Calculated properties

SevenNet-0 (machine-learned potential) run on hexagonal LiRu6P4 (space group P-6m2, no. 187) (remark: doubtful: it relaxed to a cell whose proportions differ from the given one's by over 8%) finished: lowest ω_opt(Γ) (< 0 if imaginary) = 42.87 cm⁻¹